DFT results

Calculations on the reaction Mo(CO)6 → Mo(CO)5* + CO at a full inhibitor layer of butylphosphonic acid (bound by BuPO3H2 + OH* → PC4H10O3* + H2O; 3.4 per nm²), less one molecule per cell, on amorphous SiO$_{2}$ with 4.1 OH/nm² (10 Pa gas pressure, 1.45 nm² cell) with transition-state theory on HSE06-D3(BJ)//r²SCAN+rVV10 (remark: not checked against measurements; from a constrained structure, not a true saddle; one patch of a glass that a learned potential made; the slab has a lower form; with estimated vibrations) yield a log10 of the first-order rate constant for reaction of the adsorbed species, in s⁻¹, at 250 °C of -10.8.